Computed values

NbTi2Ge2 [P4/mbm, no. 127] by GGA-PBEsol -> C33 223.7 GPa, C44 110.2 GPa, Poisson's ratio ν_H in the Hill approximation 0.244, aggregate compressional wave velocity V_P 6.431 km/s, aggregate shear-wave velocity V_S 3.743 km/s, Debye characteristic temperature from elastic data 492.8 K